First-principles data

1. Ca6YSe8 (Fm-3m), neutral H interstitial, 30-atom cell: DFT (LDA) D(E) averaged from about 0.4 eV below to about 0.4 eV above E_F 0.288 states/eV per atom
2. MnP-type IrSi, (110) slab, 5.6 Å film: DFT-r2SCAN D(E) averaged from about 0.2 eV below to about 0.2 eV above E_F 0.555 states/eV per atom
3. ordered In0.375Ga0.375Al0.25P (Pmm2), neutral Al monovacancy (site 1 of 2), 64-atom cell, from the pure elements: r²SCAN+D3(BJ) defect formation energy 5.5 eV
4. ordered CdSe0.25Te0.75 (Pm), neutral Cd-on-Te antisite defect (site 3 of 6), 32-atom cell, from the pure elements: PET-OMat-S (machine-learned potential) defect formation energy 2.5 eV
5. Ga4Ti2La, film with its surfaces parallel to the (100) planes, about 14 Å thick (on the ordered crystal's own axes), with Zn for the outermost Ga: DFT-r2SCAN WF 4.4 eV
6. Mo2Ga2C (P63/mmc), Li substituting for Ga, 1 in 16: DFT-r2SCAN unit-cell parameter a 3.040 angstrom, unit-cell edge length c 18.10 angstrom, average distance from the dopant site to its 10 nearest neighbors 2.937 angstrom, relative variation of the volume per atom 0.493 %
7. NaSrRu2O6 (Pmc21), neutral Sr vacancy, 40-atom cell: DFT-HSE06 (remark: doubtful) D(E) averaged from about 0.4 eV below to about 0.4 eV above E_F 0.075 states/eV per atom, spin polarization near E_F -99.77 %, net magnetic moment of the simulation cell (spin only) 22 μ_B
8. Na2Te2O7 (Imma), Mg on the Na site (site 1 of 2), 1 in 8: DFT-HSE06 (remark: doubtful: it includes the strain energy of another functional's geometry) substitutional energy -1.1 eV